DFT results

transition-state theory on ωB97M-V//r2SCAN+rVV10 gives the reaction O-[C3H9Si]* + Mo(NtBu)2(NMe2)2 → O-Mo(NtBu)2(NMe2)* + [C3H9Si]NMe2 (Mo(NtBu)2(NMe2)2 = bis(tert-butylimido)bis(dimethylamido)molybdenum) at a full inhibitor layer of (dimethylamino)trimethylsilane (bound by SiMe3(NMe2) + H* → SiC3H9* + C2H7N; 2.8 per nm²), less one molecule per cell, on amorphous SiO<sub>2</sub> with 4.1 OH/nm² (1.45 nm² slab cell, gas phase at 10 Pa) (remark: not checked against measurements; an unconfirmed saddle; one patch of a glass that a learned potential made; the slab has a lower form; with estimated vibrations) a log10 of the net rate per site in s⁻¹, ignoring competing reactions (150 °C) of -20.0, a log10 of the net rate per site in s⁻¹, ignoring competing reactions (250 °C) of -17.1 and a log10 of the net rate per site in s⁻¹, ignoring competing reactions (350 °C) of -15.1.